- Ca$_2$PtSi$_3$ (space group P6/mmm, No. 191): DFT (r2SCAN) plasma frequency 3.18 eV, rms Fermi velocity 5.46 ×10⁵ m/s, resistivity times mean free path 27.9 ×10⁻¹⁶ Ω m², lowest plasma frequency 2.86 eV, highest plasma frequency 3.74 eV, resistivity times mean free path along best axis 18.8 ×10⁻¹⁶ Ω m²
- Ti$_7$Ga$_2$ (space group P$\bar{3}$m1, No. 164): DFT (r2SCAN) field gradient Vzz (Ga) 3.00 ×10²¹ V/m², field gradient's asymmetry (Ga) 0.00, quadrupole coupling size (Ga) 12.4 MHz, highest NQR line (Ga) 6.21 MHz
- Na$_5$TaS$_4$Cl$_2$ (space group Amm2, No. 38): r2SCAN+rVV10 electron mass (along b) 1.1 m_e, electron mass (along c) 1.2 m_e, electron mass (along a) 7.9 m_e
- C$_{18}$H$_{16}$CdN$_{14}$O$_2$ (space group P$\bar{1}$, No. 2): r2SCAN+rVV10 mean Bader charge (Cd) 1.36 e, mean Bader charge (C) 0.38 e, mean Bader charge (O) -1.25 e, mean Bader charge (N) -0.69 e, mean Bader charge (H) 0.24 e
- LaYTe$_3$ (space group Pnma, No. 62): r2SCAN+rVV10 bulk over shear modulus 2.06, longitudinal sound speed 3.79 km/s, transverse sound speed 2.06 km/s, mean sound speed 2.29 km/s, Debye temperature 214 K, minimum lattice thermal conductivity 0.43 W/(m K)
- ZrTiZnIn (space group P4mm, No. 99): DFT (r2SCAN) field gradient Vzz (Zr) 3.66 ×10²¹ V/m², field gradient's asymmetry (Zr) 0.00, quadrupole coupling size (Zr) 15.6 MHz, highest NQR line (Zr) 4.67 MHz, field gradient Vzz (Ti) 0.80 ×10²¹ V/m², field gradient's asymmetry (Ti) 0.00
- Sr2Au4In3Ga (space group P-4m2): DFT (r2SCAN) reflectance (450 nm) 65 %, reflectance (550 nm) 71 %, reflectance (633 nm) 73 %, reflectance (650 nm) 73 %
- Ca$_2$ZnP (space group Amm2, No. 38): DFT (r2SCAN) formation energy -0.84 eV/atom
- rutile (TiO$_2$): DFT (r2SCAN) mean Bader basin volume (Ti) 6.8 Å³, mean Bader basin volume (O) 12.2 Å³
- Ti$_3$Sn (space group Pmmn, No. 59): DFT (r2SCAN) interband ε2 (0.5 eV) 64, interband ε2 (0.75 eV) 45, interband ε2 (1 eV) 35, interband ε2 (1.25 eV) 29, interband ε2 (1.5 eV) 29, interband ε2 (2 eV) 21
- LaBeTiN$_3$ (space group P2$_1$/m, No. 11): r2SCAN shifted to the HSE06 gap refractive index at long wavelengths 3.03, electronic permittivity 9.16, refractive index at 589 nm 3.35, birefringence at long wavelengths 0.243, birefringence at 589 nm 0.444, onset of direct absorption at 1 per μm 1.30 eV
- Sc2Mg2PdPt2Zn (space group P-4m2): DFT (r2SCAN) plasma frequency 5.46 eV, rms Fermi velocity 6.21 ×10⁵ m/s, resistivity times mean free path 10.8 ×10⁻¹⁶ Ω m², lowest plasma frequency 5.42 eV, highest plasma frequency 5.53 eV, resistivity times mean free path along best axis 10.4 ×10⁻¹⁶ Ω m²
- ReBr$_3$ (space group R$\bar{3}$m, No. 166): r2SCAN+rVV10 gap slope with pressure -103 meV/GPa, calculated gap slope with log volume 1.30 eV, calculated least direct gap slope with log volume 1.86 eV, hydrostatic bulk modulus 12.6 GPa
- Y4C2BiSb (space group P-6m2): DFT (r2SCAN) interband ε2 (0.5 eV) 23, interband ε2 (0.75 eV) 22, interband ε2 (1 eV) 14, interband ε2 (1.25 eV) 12, interband ε2 (1.5 eV) 13, interband ε2 (2 eV) 13
- K$_2$SrThSe$_4$ (space group P2/m, No. 10): r2SCAN + spin-orbit coupling valence split off energy 0.28 eV, valence spin splitting 0.00 meV, valence spin splitting coefficient α 0.00 eV Å, conduction spin splitting 0.00 meV, conduction spin splitting coefficient α 0.00 eV Å
- Ba$_4$Nb$_2$TcO$_{12}$ (space group R3m, No. 160): r2SCAN shifted to the HSE06 gap refractive index at 589 nm (across c) 2.01, refractive index at 589 nm (along c) 2.22